crystal & space group & system & functional & remark & result \\
\hline
HfZrCoAs & - & (100)-cut slab, around 10 Å in thickness, indices relative to the ordered structure's axes, outermost As exchanged for Bi & HSEsol & - & computed bandgap 0.0 eV \\
PdNi3 & R-3m & (11-20) surface, 3.9 Å film & HSE06 & - & work function φ 4.4 eV \\
ZrNb$_{3}$O$_{6}$ & R$\bar{3}$, No. 148 & vanadium atom occupying a Nb lattice site, 1 of 12 replaced & PBEsol & - & computed widest band gap in the vicinity of the Fermi level 0.822 eV; computed HOMO-LUMO gap 0.822 eV \\
ordered Zr$_{0.75}$Ti$_{0.25}$Te$_{2}$ & C2/m, No. 12 & - & rVV10 & - & DOS within ~0.4 eV of E$_{F}$ 0.412 states/eV per atom \\
CsClF$_{6}$ & R$\bar{3}$, No. 148 & (11$\bar{2}$0) surface plane, 15.8 Å thick film & HSEsol & - & electron affinity 4.3 eV \\
Y$_{2}$Pd$_{4}$ZnSi$_{3}$ & P$\bar{4}$m2, No. 115 & neutral Si vacancy (5-fold site), vs. pure elements, 30 atoms/cell & HSE06 & doubtful: it includes the strain energy of another functional's geometry & defect formation energy 1.6 eV \\
Hf$_{4}$RhZn & P4/mmm, No. 123 & - & r2SCAN+D3(BJ) & - & DOS within ~0.4 eV of E$_{F}$ 0.593 states/eV per atom \\
Ta$_{5}$Mo$_{2}$ & R$\bar{3}$m, No. 166 & (0001) surface plane, 13.0 Å thick film & r2SCAN+SOC & - & DOS within ~0.2 eV of E$_{F}$ 1.150 states/eV per atom \\